Simulation summary

beta-gallium(II) sulfide in P63/mmc | HSE06@PBE | calculated band gap E_g: 2.3 eV; vs measured: band gap = 2.5 eV
rhombohedral cadmium zirconium nitride (CdZrN2) in R-3m | DFT (PBE) | calculated band gap E_g: 1.8 eV
triclinic hafnium zirconium oxide (HfZr3O8) in P1 | hybrid DFT (HSE06) | calculated band gap E_g: 5.3 eV
trigonal Mo1 O9 Te2 in P-3m1 | HSEsol | calculated band gap E_g: 1.7 eV
PbCd2Zn3Se6 in Cm | RPBE | calculated band gap E_g: 1.4 eV
monoclinic Mn-Fe compound MnFe5(100) slab in C2/m, 13.6 Å film | DFT (PBEsol) | calculated band gap E_g: 0.0 eV
CrMoCN in P-6m2 | DFT (r2SCAN) | calculated band gap E_g: 0.0 eV
monoclinic indium gallium aluminum antimonide (InGaAlSb3) in Pm | rSCAN | calculated band gap E_g: 0.5 eV
Cd2ZrTiO6 in R3 | hybrid DFT (HSE06) | calculated band gap E_g: 3.8 eV
AlInB6N8 in Cm | HSE06@PBE | calculated band gap E_g: 3.3 eV
tetragonal aluminum indium nitride (AlInN2) in P4/mmm | DFT (PBEsol) | calculated band gap E_g: 1.2 eV; vs measured: Al0.5In0.5N (alloy, wurtzite, P63mc): optical gap = 2.56 eV (film, sputtered on sapphire, degenerate n-type 10^20-10^21 cm-3, Burstein-Moss shifted)
rutile tungsten dioxide(100) slab, 5.0 Å film | DFT (r2SCAN) | calculated band gap E_g: 0.0 eV